DFT results

Compound & System & Method & ΔE vs. the undeformed cell [meV per atom] & τ [GPa] \\
\hline
wurtzite indium(III) antimonide & +0.75% shear strain between [1-100] and [11-20] & PBE & 0.076 & 0.119 \\